Calculated properties

According to r2SCAN+rVV10, the reaction O-Sn(NMe2)3* + H2S → O-Sn(NMe2)2(SH)* + HNMe2 (co-reactant's ligand exchange; following O-H* + Sn(NMe2)4 → O-Sn(NMe2)3* + HNMe2; the grafted Sn is bonded to one O of the surface) on (101) face of α-cristobalite (SiO2) bearing 4.9 single silanols (≡Si–OH) per square nanometre (computational cell spanning 1.63 nm^2) has a slab HOMO energy vs. vacuum before reaction of -5.10 eV, an energy of the slab's lowest unoccupied state relative to the vacuum level before reaction of -1.63 eV, a slab HOMO energy vs. vacuum after reaction (any gas-phase product removed) of -5.82 eV and an E_LUMO − E_vac of the slab after reaction, with any gaseous byproduct removed of -2.14 eV.
At the HSE06 on r2SCAN geometries level, an O atom (bonded to 1 In, 1 Ga and 2 Zn; 2.81 Å from the defect) at an O vacancy with one H 2.3 Å away (charge -1; as H on metal; the missing O was bonded to 2 In and 2 Zn; the metals nearest to the vacant site are Zn at 1.6 Å, In at 1.8 Å, Zn at 1.9 Å, In at 2.3 Å and Ga at 3.4 Å) in amorphous InGaZnO4 generated with a cooling rate of 270 K/ps (remark: such values missed their lab check; a learned potential made the glass; it may ionize in a larger cell; metals trap two of the electrons, and in HSE06 such forms are almost never as stable as charge +1) shows a nuclear quadrupole coupling constant C_Q of ¹⁷O of 3.99 MHz.
At the DFT-r2SCAN level, an O atom (bonded to 2 Ga and 1 Zn; 3.79 Å from the defect) at an O vacancy with one H 2.4 Å away (charge -1; as H on metal; the missing O was bonded to 3 Ga; the metals nearest to the vacant site are Ga at 1.5 Å, Ga at 1.7 Å, Ga at 2.1 Å, Ga at 3.1 Å and Zn at 3.4 Å) in amorphous Ga-Zn-O with Ga:Zn = 5:1 (remark: such values missed their lab check; a learned potential made the glass; metals trap two of the electrons) shows a nuclear quadrupole coupling constant C_Q of ¹⁷O of 5.90 MHz and an EFG asymmetry parameter η of 0.53.
At the DFT-r2SCAN level, an Ir_Zn center in zinc monoxide (spin state with total moment 1 μB for defect charge +2 and 2 μB for defect charge +1) (remark: this method missed its lab check) shows a (+1/+2) defect level above the top of the valence band of 0.72 eV and a (+1/+2) defect level below the bottom of the conduction band of 0.54 eV.
At the ωB97M-V//r2SCAN+rVV10 level, the reaction Hf(acac)3* + F* + Sn(acac)2(g) → Hf(acac)4* + SnF(acac)(g) at a top Hf atom (originally bonded to 6 F) on HfF4(-111) (1.78 nm² cell) (remark: not checked against measurements; a state may be metastable; crowded by its periodic images) shows a ΔE of ligand uptake of -0.03 eV.
At the r2SCAN on HSE06 geometries level, the (Cu_i + Sn_Hf) complex in monoclinic hafnium(IV) oxide [P2_1/c, #14] (charge +2, spin 1/2, about C1 symmetry, nucleus: O with 1 Cu at 1.93 Å, 2 Hf at 2.14 to 2.22 Å and 1 Sn at 2.15 Å, 1.93 Å from the atom with the most spin) (remark: in a test radical the isotropic part was over 25% off the all-electron value) shows a ¹⁷O Fermi contact term of -43.3 MHz and an anisotropic ¹⁷O hyperfine coupling constant b (A∥ = a + 2b) of -17.5 MHz.
According to r2SCAN+rVV10, a Cl atom (bonded to P; one of 3 alike) of intact adsorbed PCl3 on bare Ir(111) (coverage 0.98 per nm²) (remark: at best metastable, as a reacted form is lower) has a chlorine–phosphorus bond length of 2.04 Å and a Δz above the uppermost heavy atom of the adsorbate-free surface of 3.3 Å.
According to HISS, the H interstitial near the interfaces of a HfO2/SiO2/Si(110) gate stack (1.2 Å into the Si from interface 1, the upper (110) face of Si against SiO2, bonded to 1 O at charge +1, bonded to 1 Si at charge -1, Fermi level at the VBM of Si, against H2 molecules) (remark: one site in one model; its depth differs with its charge; not checked against measurements) has a ΔE_f, charge state +1 of -0.15 eV and a ΔE_f, charge state -1 of 2.34 eV.